Computed values

| Compound | Space group | Case | Theory | Result | experiment |
|---|---|---|---|---|---|
| TiSSe | I212121 | +1% strain applied along the [010] axis | PBEsol | lattice constant a 5.476 Å; lattice constant b 5.559 Å; lattice constant c 10.12 Å; density 3.425 g/cm³; mean distance to the nearest neighbour 2.303 Å; shortest distance from Ti to its first shell of neighbours 2.261 Å | - |
| MgErIr4 | F-43m | - | MACE-MPA-0 (machine-learned potential) | longitudinal speed of sound in a polycrystal 4.295 km/s; transverse speed of sound in a polycrystal 1.996 km/s; elastic Debye temperature 259.6 K | - |
| RuSe2 | P63/mmc | - | optB88-vdW | bulk modulus 48 GPa | - |
| Ti4Si3Ge | P2/m | +1.5% strain applied along the [100] axis | PET-OMAD-S (machine-learned potential) | volume 15 Å³ per atom | - |
| Sn2SiGe2 | R3m | -2.4% equibiaxial strain in (0001) | r2SCAN | computed band gap 0.0 eV | - |
| LaFeO3 | R-3c | +−+− spin arrangement | PBEsol | net magnetic moment 0.0 μB per atom | LaFeO3 (orthorhombic perovskite, Pnma): saturation moment per atom 0.0088 μB (single crystal, in a saturating field, weak ferromagnetic moment of canted antiferromagnet, bulk) |
| SbGaCl6 | C2 | - | HSE06+BSE | median energy of the optical transitions 6.772 eV | - |
| Sr2GaO3Br | P4/nmm | at p = 9 GPa | ωB97X | computed smallest direct gap 9.813 eV | - |
| GdCoPb5 | P4/mmm | +1% biaxial strain in the (001) plane | HISS | computed band gap 0.0 eV | - |
| Ba2Fe2OSe2F2 | I4/mmm | - | r2SCAN | net magnetic moment 0.9 μB per atom | - |
| EuAgTeF | P4/nmm | - | r2SCAN | largest spin moment on one atom 6.583 μB | - |
| Zr5Ti3Co2Ag6 | I4mm | at 2.5 GPa | EAM (force field) | volume 18 Å³ per atom | - |